- HfNb3O6 (space group R-3), holes: HSE06+SOC Seebeck coefficient at room temperature and a carrier concentration of 1e+18 cm⁻³ 632 μV/K, Seebeck coefficient at room temperature and a carrier concentration of 1e+19 cm⁻³ 435 μV/K, Seebeck coefficient at room temperature and a carrier concentration of 1e+20 cm⁻³ 241 μV/K, Seebeck coefficient at room temperature and a carrier concentration of 1e+21 cm⁻³ 81 μV/K
- NdN (space group Fm-3m), electrons: r²SCAN+SOC (remark: The undoped crystal's own electrons and holes change the coefficient by 10 μV/K or more up to 10¹⁸ per cm³ at 300 K, up to 10¹⁹ at 600 K and up to 10²⁰ at 900 K, and the second set's often at heavier doping and lower temperature too. Those values hang on the gap, and on giving electrons and holes the same relaxation time. r2SCAN usually makes a gap too narrow. In the DFT code and without spin-orbit coupling, HSE06 gives these bands a gap of 0.58 eV) Seebeck coefficient at room temperature and a carrier concentration of 1e+18 cm⁻³ -159 μV/K, Seebeck coefficient at room temperature and a carrier concentration of 1e+19 cm⁻³ -160 μV/K, Seebeck coefficient at room temperature and a carrier concentration of 1e+20 cm⁻³ -59 μV/K